Calculated properties

Within r2SCAN, the (001) facet of Ga8Al7Ge2SiAs14 in Cm, no. 8 is found to have a r2SCAN energy change on adsorption of NH3 without dissociation of -1.58 eV. La5Nd3O12 in P3m1, no. 156 was studied in HSE06 (remark: 4f levels left out), where its calculated Eg equals 5.26 eV. Zn4N2ClF in I-42m, no. 121 was studied in r2SCAN+rVV10, where its elastic shear modulus equals 33 GPa and its modulus of elasticity in tension equals 89 GPa. lanthanum tungsten nitride (LaWN3) in Pca21, no. 29 was studied in HSE06, where its magnetic moment per atom equals 0.00 μB per atom. Within r2SCAN, the (10-12) surface of LiBaP in P63/mmc is found to have a surface formation energy of 0.64 J m⁻². Within HSEsol, Mg11Hg4GeTe16 in P1, no. 1 is found to have a formation energy per atom of -0.73 eV atom⁻¹. Within r2SCAN+rVV10, the (201) facet of LaIrO3 in Pnma, no. 62 (remark: about 1.0 eV more on a face of like energy) is found to have an E_vac − E_VBM (semilocal DFT) of 3.43 eV and a semilocal EA of 2.32 eV. Within r2SCAN, from the Fermi surface, TiRu4AlSi2 in P4/mmm, no. 123 is found to have a ⟨ωp⟩ of 4.10 eV. WCo2Zn in Fm-3m was studied in r2SCAN, where its calculated Eg equals 0.00 eV. Within r2SCAN, Bi14RuO24 in I-4, no. 82 (remark: the magnetic order is undecided) is found to have a maximum magnetic moment on an individual atom of 0.77 μB, a μ_0M_s of 0.03 T and an energy advantage of parallel spin alignment over the best alternative arrangement of 0.0 meV per magnetic atom. Within r2SCAN, CuTcO4 in I41/a, no. 88 is found to have a mean atomic volume of 13.2 Å³ per atom. ZrNi4Si2 in P42/mnm was studied in r2SCAN, where its B0 equals 200 GPa. Within r2SCAN+D4, TbGeSe3 in R-3 is found to have a B0 of 25 GPa. BaSi(BO3)2 in R-3c, no. 167 was studied in r2SCAN, where its mean atomic volume equals 11.0 Å³ per atom. An interstitial H atom in Sc2NiGe6 in Cmce, no. 64 was studied in r2SCAN, where its H–host binding energy for a single guest atom equals -0.58 eV, its ΔV_rel(H_i) equals 1.4 Å^3 and its total magnetic moment of the cell with one extra H atom relative to the pristine cell equals 0.00 μB. The (001) facet of NH4Mo3S6·NH3 in P-1, no. 2 was studied in r2SCAN+rVV10, where its surface formation energy equals 0.27 J m⁻².